Calculated properties

Task: estimate the rev-vdW-DF2 result for Ni(CH3N(CH3)CH2C(CH3)O)(dmap) adsorbed on Si-terminated NiSi2(111) (dmap: 1-dimethylamino-2-propoxide).
Answer: shortest bond from adsorbate Ni to surface Si 2.26 Å, shortest bond from adsorbate Ni to surface Ni 2.46 Å, shortest bond from adsorbate O to surface Si 1.67 Å, shortest bond from adsorbate C to surface Si 2.05 Å, shortest bond from adsorbate N to surface Si 2.09 Å and longest C-C bond length within the adsorbate 1.54 Å

Q: What does rev-vdW-DF2 give for Ni(PF3)3 adsorbed on Ni/Si-terminated NiSi(111) precovered with 13.0 Si per nm² (1.54 nm² cell) (remark: the search may have missed a lower arrangement of the layer)?
A: The shortest bond from adsorbate Ni to surface Si is 2.41 Å, the longest Ni-P bond length within the adsorbate is 2.12 Å and the F-P bond length within the adsorbate is 1.58 Å.

Task: estimate the rev-vdW-DF2 result for Ni(tmeda)Cl adsorbed on Ni-terminated δ-Ni2Si(100) (axes b < a < c) (tmeda: tetramethylethylenediamine) (remark: some starts fell apart, so it may be short-lived).
Answer: shortest bond from adsorbate Ni to surface Si 2.29 Å, shortest bond from adsorbate Ni to surface Ni 2.50 Å, shortest bond from adsorbate N to surface Ni 2.08 Å, shortest bond from adsorbate Cl to surface Ni 2.35 Å, Ni-N bond length within the adsorbate 2.20 Å and longest C-N bond length within the adsorbate 1.50 Å